Formula & System & Method & Remark & E$_{ads}$ of the molecule (negative = bound) [eV] \\
\hline
NH$_{2}$/NH-terminated amorphous Si$_{3}$N$_{4}$ (4.3 NH$_{2}$/nm², 4.3 NH/nm²) & bis(ethylcyclopentadienyl)ruthenium adsorbed on a full inhibitor layer of benzotriazole (bound by benzotriazole + NH2* → C6H4N3* + NH3; 3.4 per nm²), surface cell area 1.16 nm² & HSE06-D3(BJ)//r²SCAN+rVV10 & not checked against measurements; one patch of a glass that a learned potential made; the slab has a lower form & -0.74 \\
a-SiO$_{2}$ (4.1 OH/nm²) & Mo(CO)6 adsorbed on a full inhibitor layer of 1,2,4-triazole (bound by triazole + OH* → C2H2N3* + H2O; 3.4 per nm²), less one molecule per cell,, surface cell area 1.45 nm² & r²SCAN+rVV10 & not checked against measurements; one patch of a glass that a learned potential made; the slab has a lower form & -0.69 \\
bare Ru(0001) & RuO4 adsorbed on a full inhibitor layer of ethanethiol (bound by EtSH → C2H5S* + ½ H2; 6.3 per nm²), less one molecule per cell,, 1.57 nm² cell & rev-vdW-DF2//r²SCAN+rVV10 & not checked against measurements; its electronic state is in doubt; the inhibitors move aside, over an unknown barrier & -2.76 \\
bare tungsten(110) & MoCl5 adsorbed on a full inhibitor layer of 3-hexyne (bound by hexyne → C6H9* + ½ H2; 3.4 per nm²), surface cell area 1.48 nm² & r²SCAN+rVV10 & not checked against measurements; the adsorbed precursor is ionized, so this holds only at about one per cell & -1.55 \\
bare TiN(100) & bis(ethylbenzene)molybdenum adsorbed, 1.16 nm² cell & rev-vdW-DF2//r²SCAN+rVV10 & not checked against measurements; a structure isn't fully relaxed & -1.01 \\
bare molybdenum(110) & tetrakis(dimethylamido)hafnium adsorbed on a full inhibitor layer of acetylacetone (enol) (bound by Hacac → C5H7O2* + ½ H2; 3.3 per nm²), less one molecule per cell,, surface cell area 1.54 nm² & r²SCAN+rVV10 & not checked against measurements & -0.83 \\
bare copper(111) & bis(cyclopentadienyl)ruthenium adsorbed on a full inhibitor layer of ethanol (bound by EtOH → C2H5O* + ½ H2; 4.7 per nm²), surface cell area 1.48 nm² & r²SCAN+rVV10 & not checked against measurements; the inhibitors move aside, over an unknown barrier & -0.55 \\
a-Al$_{2}$O$_{3}$ (7.2 OH/nm²) & Mo(CO)6 adsorbed on a full inhibitor layer of ethanethiol (bound by EtSH + OH* → C2H5S* + H2O; 4.5 per nm²), surface cell area 1.11 nm² & rev-vdW-DF2//r²SCAN+rVV10 & not checked against measurements; one patch of a glass that a learned potential made; the slab has a lower form & -0.37 \\